DFT results

With rev-vdW-DF2, we obtain for ZrI<sub>4</sub> on the Al-terminated (110) surface of D0₂₃ ZrAl<sub>3</sub> a d<sub>min</sub>(Zr_ads-Zr_surf) of 3.07 Å, a nearest-neighbour Zr_ads–Al_surf distance of 3.17 Å, a nearest-neighbour I_ads–Al_surf distance of 2.76 Å and a longest Zr-I bond length in the adsorbate of 2.95 Å.